Calculated properties

Ba2ZrTiO6 [P4/mmm] / LAK (remark: doubtful: it includes the strain energy of another functional's geometry) / formation energy -3.54 eV/atom
orthorhombic AsInS2Te [Imm2] / DFT (PBEsol) (remark: doubtful: it includes the strain energy of another functional's geometry) / formation energy -0.13 eV/atom
monoclinic Os2P2NF [Pc] / DFT-LDA / formation energy -0.43 eV/atom
orthorhombic ScB2N3 [Fmm2] / rev-vdW-DF2 / formation energy -1.16 eV/atom
trigonal ScGe2SbTe5 [P3m1] / DFT (PBE) (remark: doubtful: it includes the strain energy of another functional's geometry) / formation energy -0.40 eV/atom
TiTaSi2 [Pm] / PET-MAD-S 1.6 (machine-learned potential) / formation energy -0.38 eV/atom
SnGeO3 [Amm2] / MACE-MPA-0 (machine-learned potential) / formation energy -1.39 eV/atom
ScAl2BN4 [Pm] / optB88-vdW (remark: doubtful: it includes the strain energy of another functional's geometry) / formation energy -1.40 eV/atom
orthorhombic NaBSe2 [Amm2] / MACE-MPA-0 (machine-learned potential) / formation energy -0.46 eV/atom
trigonal Ge2Ga2O5 [P-3m1] / DFT-LDA (remark: doubtful: it includes the strain energy of another functional's geometry) / formation energy -1.45 eV/atom
trigonal Ga2CS [P3m1] / PW91 (remark: doubtful: it includes the strain energy of another functional's geometry) / formation energy -0.05 eV/atom
HfNbCN [R3m] / SCAN (remark: doubtful: it includes the strain energy of another functional's geometry) / formation energy -1.23 eV/atom
monoclinic PtPdMg2 [C2/m] / PET-OMAD-S (machine-learned potential) / formation energy -0.54 eV/atom
cubic ZrSiO4 [F-43m] / LAK (remark: doubtful: it includes the strain energy of another functional's geometry) / formation energy -3.27 eV/atom; vs measured: ZrSiO4 (tetragonal, I41/amd): formation enthalpy -1990 kJ/mol
rhombohedral Y2ScInN4 [R3m] / DFT-LDA (remark: doubtful: it includes the strain energy of another functional's geometry) / formation energy -1.60 eV/atom
Fe6PbO8 [I4/mmm] / PBE+U / formation energy -1.39 eV/atom